DFT results

Formula  Space group  Theory  Bulk modulus K [GPa]
MgMnSi  P4/nmm  GGA-PBEsol  102